* W (tungsten) [Im-3m, No. 229], periodically ordered alloy containing 1 Y_W per 16 W lattice sites, uncharged W15Y ordered cell, symmetry Pm-3m, pulled along [100] under uniaxial stress: r2SCAN separation of the neighboring tungsten atoms pulled apart most under tensile loading to 0% strain 3.253 Å, separation of the neighboring tungsten atoms pulled apart most under tensile loading to 1% strain 3.289 Å, separation of the neighboring tungsten atoms pulled apart most under tensile loading to 2.5% strain 3.344 Å, separation of the neighboring tungsten atoms pulled apart most under tensile loading to 5% strain 3.437 Å, separation of the neighboring tungsten atoms pulled apart most under tensile loading to 7.5% strain 3.535 Å, separation of the neighboring tungsten atoms pulled apart most under tensile loading to 10% strain 3.638 Å